First-principles data

crystal, space group, case, theory, remark, "Eb(solute–vacancy), with Eb > 0 for attraction [eV]"
cubic IrAl, #221, "vacancy-mediated migration of magnesium, on Ir's site, paired with a vacancy of Ir", r2SCAN, not checked against measurements; the ideal crystal is unstable in this method, 0.09